BaMg2P2O8 [R-3] was studied in r2SCAN, where its formation energy equals -3.0 eV/atom.

cubic Cr4 Nb1 Ti1 [F-43m] was studied in r2SCAN, where its average volume per atom equals 13 Å^3/atom.

Within PBEsol, trigonal C3 Nb1 Ru2 W3 [P3m1] (remark: without LO-TO splitting) is found to have a highest phonon wavenumber at q = 0 (without LO–TO splitting) of 648 1/cm.

Ca3Mg3Ge2O2 [Fmm2] was studied in PBEsol, where its formation energy equals -1.4 eV/atom.

cubic Ag3 Cr1 Te4 [P-43m] was studied in LDA, where its near-Fermi-level density of states (DOS, window half-width ≈ 0.2 eV) equals 0.440 states/eV per atom, its degree of spin polarisation around EF equals 57.77 % and its maximum spin magnetic moment on a single atom equals 2.186 μ_B.

monoclinic Ga1 In3 S1 Se1 Te2 [Cm] was studied in HSE06+D3(BJ), where its directionally averaged hole effective mass (harmonic mean) equals 0.272 m_e, its shear modulus (VRH average) equals 15.88 GPa, its modulus of elasticity (Hill average) equals 40.17 GPa, its maximum zone-centre vibrational frequency of the computational cell equals 296.5 1/cm, its formation energy referenced to the Cm phases of In₃GaTe₂Se₂ and In₃GaTe₂S₂ equals -1.137 meV per atom and its Poisson's ratio νH in the Hill approximation equals 0.265.

Within PBEsol, orthorhombic In1 Pd5 [Cmmm] is found to have a lowest Γ-point phonon frequency excluding acoustic modes (imaginary reported as negative) of 117.4 1/cm.

MgLaSn [P63/mmc] was studied in OFR2, where its computed band gap equals 0.0 eV.

rhombohedral In7 P6 Sb1 [R3m] was studied in r2SCAN, where its formation energy equals -0.3 eV/atom.

Within r2SCAN, tetragonal Cl4 O2 Rb2 Ru1 [I4/mmm] (lattice parameters set to Cs₂RuO₂Cl₄ values) is found to have an average distance from each atom to its closest neighbor of 2.440 Å and a Rb-site bond length averaged over the 12 nearest neighbours of 3.628 Å.

Within optPBE-vdW, HgZnSSe [P3m1] is found to have an average volume per atom of 25 Å^3/atom.

Within PET-MAD-S 1.6 (machine-learned potential), rhombohedral Al1 As2 Ga3 P2 [R3m] (biaxial ε∥ = +3%, (11-20) plane) is found to have an average volume per atom of 23 Å^3/atom.